Q: What does r²SCAN+rVV10 give for CMnSr (P4/nmm, #129)?
A: The unscreened intraband plasma energy is 2.23 eV, the smallest principal Drude plasma energy ħω_p is 0.58 eV, the lowest plasmon frequency is 11.07 eV, the −ε′/ε″ (633 nm) is 0.20, the solar absorptance of an opaque sample is 55 % and the visible light transmission (VLT) through a 10 nm film is 50 %.